Calculated properties

N$_2$O(ads) → NO(ads) + N(ads) on Mo(110) at a C$_6$H$_6$ precoverage of 1.7 nm⁻² (slab area 1.75 × 10⁻¹⁴ cm² per cell) was studied in optB88-vdW//rev-vdW-DF2 (remark: the same calculation in rev-vdW-DF2 missed its lab check on clean surfaces' barriers; the barrier may be too high, as the path starts above the reactants' lowest state; the layer rearranges into a higher form than its reference, and a lower one may exist; a lower path, on which other bonds change too, may exist; the clean surface's cell may differ in width; the clean surface's value is doubtful), where its ΔE$_{TS}$ relative to the clean surface (gas-phase reference for both) equals 0.17 eV.
Within HISS, V_O near the orthorhombic Hf$_{0.5}$Zr$_{0.5}$O$_2$(100)/amorphous Al$_2$O$_3$ interface (3.3 Å into the orthorhombic Hf0.5Zr0.5O2 from interface 1, at a site bonded to 1 Hf + 2 Zr, Fermi level at the VBM of orthorhombic Hf0.5Zr0.5O2, against O2 molecules) (remark: one site in one model; not checked against measurements) is found to have a formation energy, charge state +2 of -2.60 eV, a formation energy, charge state +1 of 1.83 eV, a formation energy, charge state 0 of 6.79 eV, a formation energy, charge state -1 of 12.75 eV and a formation energy, charge state -2 of 18.67 eV.
A Ga atom (bonded to 5 O; 3.86 Å from the defect) at an O vacancy with one H 2.4 Å away (charge -1; as H on metal; the missing O was bonded to 4 Ga; the metals nearest to the vacant site are Ga at 1.2 Å, Ga at 1.5 Å, Ga at 3.2 Å, Ga at 3.4 Å and Ga at 3.4 Å) in Ga$_2$O$_3$ (amorphous) was studied in HSE06 on r²SCAN geometries (remark: such values missed their lab check; a learned potential made the glass; metals trap two of the electrons), where its C_Q (e²qQ/h) of ⁷¹Ga equals 14.9 MHz.
Within optB86b-vdW, a bilayer of GaSe-type GaInS2 (S-Ga-In-S from the bottom) on PtSe2 sliding from AbC AbbA to AbC BccB stacking (sites lettered from the bottom, anions in capitals, strained to a common lattice) (remark: not checked against measurements) is found to have a lattice constant of 3.717 Å, a change in the electrostatic potential jump, upper minus lower vacuum of -83.8 mV and a switchable 2D polarization (half the absolute change in out-of-plane dipole moment per unit area) of 0.371 pC/m.